Simulation summary

r2SCAN predicts that a two-dimensional crystal of TiBr2 (uniaxially strained by +2.4% along a shortest lattice vector, transverse dimensions unchanged) has an energy relative to the unstrained cell of 3.843 meV/atom and a uniaxial stress, positive in tension of 1.542 N/m.
MACE-MPA-0 (machine-learned potential) gives rhombohedral SrCaSTe (R3m, #160) (uniaxially strained by +2% along [0001]) an energy relative to the unstrained cell of 1.978 meV/atom and a uniaxial stress, positive in tension of 1.063 GPa.
rigid-ion Morse (force field) predicts that cubic Ba2ZrTiO6 (Fm-3m, #225) ((001) plane strained biaxially by +2%, remaining dimensions unchanged) has an energy relative to the unstrained cell of 12.18 meV/atom and a mean in-plane stress, positive in tension of 6.706 GPa.
PBE gives monoclinic ordered Ta0.5Nb0.5P (C2, #5) (under biaxial strain of +0.5% in the (010) plane) an energy relative to the unstrained cell of 0.882 meV/atom and a mean in-plane stress, positive in tension of 1.902 GPa.
PET-MAD-S 1.6+D3(BJ) (machine-learned potential) gives alpha-B6O (uniaxially strained by -0.8% along [1-100]) an energy relative to the unstrained cell of 0.669 meV/atom and a uniaxial stress, positive in tension of -3.946 GPa.
PBEsol predicts that naumannite (Ag2Se) (under biaxial strain of +0.75% in the (001) plane) has an energy relative to the unstrained cell of 0.431 meV/atom and a mean in-plane stress, positive in tension of 0.513 GPa.
PBEsol gives Al3NP2 (C222) (+2% uniaxial strain along [100]) an energy relative to the unstrained cell of 2.283 meV/atom and a uniaxial stress, positive in tension of 2.308 GPa.
PET-OMat-S (machine-learned potential) gives HfTaNbZrO8 (Cmm2) (+2% uniaxial strain along [100]) an energy relative to the unstrained cell of 5.205 meV/atom and a uniaxial stress, positive in tension of 6.404 GPa.
PET-OMAD-S+D3(BJ) (machine-learned potential) gives orthorhombic GeSc2SeTe3 (Imm2, #44) (uniaxially strained by -1.5% along [010]) an energy relative to the unstrained cell of 2.912 meV/atom and a uniaxial stress, positive in tension of -2.524 GPa.
optB88-vdW predicts that monoclinic In2AlPSb2 (Cm, #8) (under biaxial strain of +1.6% in the (001) plane) has an energy relative to the unstrained cell of 3.711 meV/atom and a mean in-plane stress, positive in tension of 1.190 GPa.
PBEsol predicts that TaNbV2O10 (P4) (+1.12% shear strain between [100] and [001]) has an energy relative to the unstrained cell of 0.209 meV/atom and a shear stress of 0.442 GPa.
LDA gives a sheet of WMoTe4 (+0.8% biaxial strain in its plane) an energy relative to the unstrained cell of 1.600 meV/atom and a mean in-plane stress, positive in tension of 0.905 N/m.